First-principles data

GGA-PBEsol predicts that Al$_{0.67}$Sc$_{0.33}$N in the wurtzite structure with 4.17% C and 4.17% O anion substitution (stress-free, Al$_{32}$Sc$_{16}$C$_2$N$_{44}$O$_2$ SQS supercell, one configuration, monodomain) (remark: not checked against measurements) has a stress-form piezoelectric constant (e33) of 2.80 C/m2, a stress-form piezoelectric constant (e31) of -0.78 C/m2, a stress-form piezoelectric constant (e15) of -0.25 C/m2 and an e31,f piezoelectric coefficient of a substrate-clamped film of -2.72 C/m2.
GGA-PBEsol predicts that vacancy-compensated Sr-doped Pca2₁ ZrO$_2$, Sr on 3.12% of cation sites and vacancies on 1.56% of O sites ((111) thin film under -3% epitaxial strain, equal biaxial, one Zr$_{31}$SrO$_{63}$ SQS supercell, single-domain, Cartesian 1 along the longest lattice vector of the polar cell, 3 along +P with fluorite as the zero of polarization) (remark: not checked against measurements) has a stress-form piezoelectric constant (e33) of -2.90 C/m2, a stress-form piezoelectric constant (e31) of -1.09 C/m2, a stress-form piezoelectric constant (e32) of -2.57 C/m2, a stress-form piezoelectric constant (e15) of -0.12 C/m2 and a stress-form piezoelectric constant (e24) of 0.78 C/m2.
DFT-LDA predicts that wurtzite AlN co-doped with Zn (8.33% of cation sites) and Hf (8.33% of cation sites) ((0001) film, -2% biaxial strain, one Al$_{40}$Zn$_4$Hf$_4$N$_{48}$ SQS, single-domain) (remark: not checked against measurements) has a stress-form piezoelectric constant (e33) of 1.55 C/m2, a stress-form piezoelectric constant (e31) of -0.83 C/m2, a stress-form piezoelectric constant (e15) of -0.50 C/m2 and an e31,f piezoelectric coefficient of a substrate-clamped film of -1.37 C/m2.
r2SCAN+rVV10 gives polar orthorhombic (Pca21) Hf0.5Zr0.5O2 with Sm on 18.8% of the cation sites and compensating vacancies on 4.69% of the O sites (stress-free, one quasi-random Hf13Zr13Sm6O61 cell, single domain, axis 1 the long one and 3 along the polarization as counted from fluorite) (remark: not checked against measurements; the polar phase is strongly distorted; a more distorted form of the stress-free polar phase is lower) a stress-form piezoelectric constant (e33) of -0.62 C/m2, a stress-form piezoelectric constant (e31) of 0.64 C/m2, a stress-form piezoelectric constant (e32) of -0.40 C/m2, a stress-form piezoelectric constant (e15) of 0.11 C/m2 and a stress-form piezoelectric constant (e24) of 0.68 C/m2.
GGA-PBEsol gives wurtzite AlN with Mg on 12.5% of the cation sites and Hf on 12.5% of the cation sites, with the dopants confined to every second basal plane (stress-free, Al36Mg6Hf6N48 cell, single domain) (remark: not checked against measurements) a stress-form piezoelectric constant (e33) of 1.84 C/m2, a stress-form piezoelectric constant (e31) of -0.62 C/m2, a stress-form piezoelectric constant (e15) of -0.37 C/m2 and an e31,f piezoelectric coefficient of a substrate-clamped film of -1.43 C/m2.
r²SCAN gives polar orthorhombic (Pca21) HfO2 with Er on 6.25% of the cation sites and compensating vacancies on 1.56% of the O sites ((001) film at -2% biaxial strain, one quasi-random Hf30Er2O63 cell, single domain, axis 1 the long one and 3 along the polarization as counted from fluorite) (remark: not checked against measurements) a stress-form piezoelectric constant (e33) of -0.64 C/m2, a stress-form piezoelectric constant (e31) of -0.80 C/m2, a stress-form piezoelectric constant (e32) of -1.39 C/m2, a stress-form piezoelectric constant (e15) of -0.02 C/m2 and a stress-form piezoelectric constant (e24) of 0.74 C/m2.
r2SCAN+rVV10 gives vacancy-compensated Zn-doped Pca2₁ HfO$_2$, Zn on 9.38% of cation sites and vacancies on 4.69% of O sites (zero stress, single Hf$_{29}$Zn$_3$O$_{61}$ SQS, single domain, axis 1 ∥ long axis, axis 3 ∥ P (fluorite reference)) (remark: not checked against measurements) a stress-form piezoelectric constant (e33) of -0.99 C/m2, a stress-form piezoelectric constant (e31) of -0.36 C/m2, a stress-form piezoelectric constant (e32) of -0.99 C/m2, a stress-form piezoelectric constant (e15) of 0.14 C/m2 and a stress-form piezoelectric constant (e24) of 0.75 C/m2.
DFT-LDA gives orthorhombic Pca2_1 ZrO$_2$ with Gd and Sc on 3.12% and 3.12% of the cation sites and compensating V_O on 1.56% of the O sites (zero stress, single Zr$_{30}$GdScO$_{63}$ SQS, single domain, axis 1 ∥ long axis, axis 3 ∥ P (fluorite reference)) (remark: not checked against measurements) a stress-form piezoelectric constant (e33) of -1.63 C/m2, a stress-form piezoelectric constant (e31) of -0.89 C/m2, a stress-form piezoelectric constant (e32) of -1.52 C/m2, a stress-form piezoelectric constant (e15) of -0.12 C/m2 and a stress-form piezoelectric constant (e24) of 0.80 C/m2.